DFT results

Task: estimate the LDA result for AgCu₂Al in P6̄m2, hexagonal (remark: doubtful).
Answer: density of states within about 0.2 eV of the Fermi energy 0.203 states/eV per atom

Task: estimate the PBEsol result for Ti₂GeSi₃ in C222, orthorhombic.
Answer: computed band-gap energy 0.0 eV

Task: estimate the r2SCAN result for In₂GaSb₃ in Cc, monoclinic ((010)-plane biaxial strain: -0.5%).
Answer: d_max from Sb to its first coordination shell 2.840 Å and ε⊥ (normal to the (010) plane) 0.334 %

Q: What does PBEsol give for Ge8SSe3Te4 in C2/m?
A: The formation energy is -0.2 eV per atom.

Q: What does PET-MAD-S 1.6 (machine-learned potential) give for BaMgF₂Br₂ in Cm, monoclinic (remark: without LO-TO splitting)?
A: The highest optical phonon frequency at Γ is 474 1/cm.

Task: estimate the rev-vdW-DF2 result for WSeTe in P-3m1 (+1% biaxial strain in the (0001) plane).
Answer: computed minimum direct band gap 1.188 eV

Task: estimate the r2SCAN result for MnP2O7 in P21.
Answer: magnetic moment per atom 0.3 μB per atom

Task: estimate the MACE-MPA-0 (machine-learned potential) result for Fe4PbSi3 in R3.
Answer: formation energy 0.0 eV per atom

Q: What does PW91 give for Li₂MnTa₃O₈ in R3m, rhombohedral?
A: The density of states within about 0.4 eV of the Fermi energy is 0.289 states/eV per atom, the spin polarization near the Fermi level is 6.12 % and the maximum atom-resolved spin moment is 3.992 μ_B.

Task: estimate the SevenNet-0 (machine-learned potential) result for In₂PAs in P4̄m2, tetragonal.
Answer: elastic constant C44 24.59 GPa, Poisson's ratio from the Hill-averaged bulk and shear moduli 0.308, empirical-model Hv 3.336 GPa, vL (polycrystal) 3.983 km/s, vt (polycrystal) 2.098 km/s and Debye temperature derived from elastic moduli 230.7 K

Task: estimate the WC result for CaCuOSe in Cmcm, orthorhombic.
Answer: formation energy -1.4 eV per atom

Task: estimate the PBEsol result for CaMnF₄ in I4/mcm, tetragonal ((001)-plane biaxial strain: +2.4%).
Answer: computed band-gap energy 2.0 eV

Task: estimate the MACE-MPA-0 (machine-learned potential) result for a 2D sheet of iron(II) selenide (under an in-plane biaxial strain of +1.5%).
Answer: strain-induced change in total energy 2.554 meV/atom and mean in-plane 2D stress (positive = tensile) 0.799 N/m

Q: What does r2SCAN+rVV10 give for CsCl-type nickel monoaluminide?
A: The density of states within about 0.2 eV of the Fermi energy is 0.414 states/eV per atom and the Fermi-surface average of vF is 7.076 10⁵ m/s.

Q: What does PBEsol give for AgBiO₂ in P4mm, tetragonal (at 4.5 GPa) (remark: doubtful)?
A: The cell length c is 3.465 Å.

Task: estimate the HSE06@PBE result for Ag₂PbGeSe₄ in I4̄, tetragonal.
Answer: computed minimum direct band gap 1.611 eV